| crystal | symmetry | case | method | result |
|---|---|---|---|---|
| monoclinic K2RuF8 | C2/m | - | r2SCAN meta-GGA | convex hull distance ΔE<sub>hull</sub> 31 meV atom⁻¹; cohesive energy per atom 3.63 eV/atom; crystallographic density D<sub>x</sub> 2.81 g/cm3 |
| K2AcSbTe4 | P2/m | 121Sb Mössbauer spectrum | r²SCAN+rVV10 | antimony isomer shift referenced to InSb -7.26 mm/s; Sb Mössbauer quadrupole coupling constant e²qQ 1.11 mm/s; EFG V<sub>zz</sub> (Sb) -2.52 ×10²¹ V/m²; (V<sub>xx</sub> − V<sub>yy</sub>)/V<sub>zz</sub> at the Sb site 0.73 |
| trigonal CsBaNpBr<sub>6</sub> | P-31c, no. 163 | - | r²SCAN+U | Ba NQCC (absolute value) 25.4 MHz; highest ν<sub>NQR</sub>(Ba) 12.7 MHz; EFG V<sub>zz</sub> (Br) 6.30 ×10²¹ V/m²; (V<sub>xx</sub> − V<sub>yy</sub>)/V<sub>zz</sub> at the Br site 0.78; Br NQCC (absolute value) 47.0 MHz; highest ν<sub>NQR</sub>(Br) 25.8 MHz |
| K5Br4F | I4/mmm | - | r²SCAN+rVV10 | minimum K–F interatomic distance 2.71 Å; minimum K–Br interatomic distance 3.06 Å |